When a (210) slab of zirconium carbide (ZrC) (space group No. 225) (15.8 Å slab, relaxed in the 1×1 cell, cut between atomic planes 1.05 Å apart, with Zr and C outermost on both sides, for the C atom 0.99 Å below the outermost atom) is calculated with r2SCAN, the outward relaxation relative to the bulk-terminated position is -0.05 Å, the in-plane displacement from the bulk position is 0.10 Å, the partial charge from Bader analysis is -1.87 e and the minimum C-Zr distance is 2.108 Å.

When a kink in the [1-11]-oriented step on the (110) surface of nickel monoaluminide (NiAl) (space group No. 221) (unreconstructed, from the vicinal (10 7 -2) surface with kinks 11.6 Å apart and terraces 8.5 Å wide, the sort of kink that has 0.5 fewer Al atoms than the crystal and its terraces would have, for the Ni atom with 8 neighbours within 2.98 Å) is calculated with PBEsol, the displacement u⊥ from the bulk lattice site (normal to the vicinal plane, positive outwards) is -0.21 Å, the mean bond-length relaxation (d − d_bulk)/d_bulk is -3.4 % and the centre of gravity of the occupied d states referenced to the Fermi energy is -1.78 eV.

We ran PBEsol on the [-111] step on the (211) surface of tungsten (W) (space group No. 229) (unreconstructed, one layer high, from the vicinal (523) surface with terraces 11.2 Å wide, mean over the W atoms with 8 neighbours within 3.28 Å) and found that its displacement u⊥ from the bulk lattice site (normal to the vicinal plane, positive outwards) is -0.17 Å, its mean bond-length relaxation (d − d_bulk)/d_bulk is -2.7 % and its centre of gravity of the occupied d states referenced to the Fermi energy is -2.23 eV.

We ran r2SCAN on the (311) surface of C (space group Fd-3m) (18.2 Å slab, relaxed in the 1×1 cell, cut between atomic planes 0.80 Å apart, for the C atom 1.20 Å below the outermost atom) and found that its outward relaxation relative to the bulk-terminated position is 0.03 Å, its in-plane displacement from the bulk position is 0.00 Å, its partial charge from Bader analysis is 0.08 e and its closest C–C separation is 1.481 Å.

We ran r2SCAN on the (001) surface of NbAs (space group I41md) (NbAs-type structure, 17.6 Å slab, relaxed in the 1×1 cell, cut between atomic planes 1.97 Å apart, with Nb outermost on one side and As on the other, on the side cut with Nb outermost, for the Nb atom 1.00 Å below the outermost atom) (remark: r2SCAN probably overstates the clean faces' magnetism; the clean faces are a reconstruction, which may need heat to form) and found that its outward relaxation relative to the bulk-terminated position is -1.18 Å, its in-plane displacement from the bulk position is 1.73 Å, its partial charge from Bader analysis is 0.96 e and its minimum Nb-As distance is 2.642 Å.

When the (110) surface of HfC (space group Fm-3m) (16.4 Å slab, relaxed in the 1×1 cell, cut between atomic planes 1.64 Å apart, with Hf and C outermost on both sides, for the C atom 1.51 Å below the outermost atom) is calculated with r2SCAN, the outward relaxation relative to the bulk-terminated position is 0.08 Å, the in-plane displacement from the bulk position is 0.00 Å, the partial charge from Bader analysis is -2.02 e and the minimum C-Hf distance is 2.17 Å.

When a kink in the step along [001] on the (110) surface of Ta (space group Im-3m) (unreconstructed, from the vicinal (14 7 -1) surface with kinks 11.5 Å apart and terraces 7.0 Å wide, mean over the Ta atoms with 10 neighbours within 3.41 Å) is calculated with PBEsol, the displacement u⊥ from the bulk lattice site (normal to the vicinal plane, positive outwards) is -0.03 Å, the mean bond-length relaxation (d − d_bulk)/d_bulk is -1.2 % and the centre of gravity of the occupied d states referenced to the Fermi energy is -1.62 eV.

When a (101) slab of titanium dioxide (TiO2) (space group No. 141) (anatase structure, 17.6 Å slab, relaxed in the 1×1 cell, cut between atomic planes 1.18 Å apart, with O outermost on both sides, for the O atom 1.40 Å below the outermost atom) is calculated with r2SCAN (remark: may depend on the slab's thickness), the outward relaxation relative to the bulk-terminated position is 0.04 Å, the in-plane displacement from the bulk position is 0.12 Å, the partial charge from Bader analysis is -1.20 e and the minimum O-Ti distance is 1.928 Å.

When a (110) slab of boron phosphide (BP) (space group No. 216) (19.2 Å slab, relaxed in the 1×1 cell, cut between atomic planes 1.60 Å apart, with B and P outermost on both sides, for the outermost P atom) is calculated with r2SCAN, the outward relaxation relative to the bulk-terminated position is 0.14 Å, the in-plane displacement from the bulk position is 0.06 Å, the partial charge from Bader analysis is -0.31 e and the minimum P-B distance is 1.919 Å.

When the (0001) surface of TaN (space group P-62m) (ε-phase structure, 17.5 Å slab, relaxed in the 1×1 cell, a cut that shares one atomic plane's atoms between the two sides, with N outermost on one side and Ta and N on the other, on the side cut with N outermost, for the outermost N atom) is calculated with r2SCAN (remark: r2SCAN probably overstates the clean faces' magnetism), the outward relaxation relative to the bulk-terminated position is -0.20 Å, the in-plane displacement from the bulk position is 0.69 Å, the partial charge from Bader analysis is -1.32 e, the minimum N-Ta distance is 1.911 Å and the atomic magnetic moment is 0.02 Bohr magnetons.

When a (110) slab of niobium trialuminide (NbAl3) (space group No. 139) (D022 structure, 16.3 Å slab, relaxed in the 1×1 cell, cut between atomic planes 1.35 Å apart, with Al outermost on one side and Nb and Al on the other, on the side cut with Nb and Al outermost, for the Nb atom 0.17 Å below the outermost atom) is calculated with r2SCAN (remark: r2SCAN probably overstates the clean faces' magnetism), the outward relaxation relative to the bulk-terminated position is -0.12 Å, the in-plane displacement from the bulk position is 0.00 Å, the partial charge from Bader analysis is -0.86 e and the minimum Nb-Al distance is 2.605 Å.

We ran PBEsol on the open step along [11-2] on the Ti-ended (111) surface of TiN (space group Fm-3m) (unreconstructed, one layer high, from the vicinal (243) surface with terraces 8.9 Å wide, lowest-energy edge termination in PBEsol at midway chemical potentials, whose least coordinated atom is Ti with 3 neighbours, with 1 more N atom per period than the crystal and its terraces would have, for the Ti atom with 4 neighbours within 2.53 Å) and found that its displacement u⊥ from the bulk lattice site (normal to the vicinal plane, positive outwards) is -0.06 Å, its mean bond-length relaxation (d − d_bulk)/d_bulk is -2.4 % and its centre of gravity of the occupied d states referenced to the Fermi energy is -2.94 eV.

When a (100) slab of gallium(III) oxide (Ga2O3) (space group No. 12) (β-gallia-type structure, axes b < c < a, β = 104°, 17.9 Å slab, relaxed in the 1×1 cell, cut between atomic planes 1.83 Å apart, with O outermost on both sides, for the O atom 0.02 Å below the outermost atom) is calculated with r2SCAN, the outward relaxation relative to the bulk-terminated position is 0.06 Å, the in-plane displacement from the bulk position is 0.03 Å, the partial charge from Bader analysis is -1.28 e and the minimum O-Ga distance is 1.87 Å.

When a (100) slab of aluminum antimonide (AlSb) (space group No. 216) (18.5 Å slab, relaxed in the 1×1 cell, cut between atomic planes 1.54 Å apart, with Al outermost on one side and Sb on the other, on the side cut with Sb outermost, for the Al atom 1.54 Å below the outermost atom) is calculated with r2SCAN (remark: the clean faces are a reconstruction, which may need heat to form; may depend on the slab's thickness), the outward relaxation relative to the bulk-terminated position is 0.02 Å, the in-plane displacement from the bulk position is 0.00 Å, the partial charge from Bader analysis is 1.66 e and the minimum Al-Sb distance is 2.67 Å.

When a (001) slab of niobium phosphide (NbP) (space group No. 109) (NbAs-type structure, 17.2 Å slab, relaxed in the 1×1 cell, cut between atomic planes 1.91 Å apart, with Nb outermost on one side and P on the other, on the side cut with P outermost, for the outermost P atom) is calculated with r2SCAN (remark: r2SCAN probably overstates the clean faces' magnetism; the clean faces are a reconstruction, which may need heat to form), the outward relaxation relative to the bulk-terminated position is -0.02 Å, the in-plane displacement from the bulk position is 0.00 Å, the partial charge from Bader analysis is -0.96 e and the minimum P-Nb distance is 2.533 Å.

We ran PBEsol on the open [1-100] step on the (0001) surface of titanium (Ti) (space group No. 194) (unreconstructed, one layer high, from the vicinal (11-29) surface with terraces 6.5 Å wide, mean of two alternating steps, mean over the Ti atoms with 11 neighbours within 3.41 Å) and found that its displacement u⊥ from the bulk lattice site (normal to the vicinal plane, positive outwards) is -0.02 Å, its mean bond-length relaxation (d − d_bulk)/d_bulk is -1.1 % and its centre of gravity of the occupied d states referenced to the Fermi energy is -1.23 eV.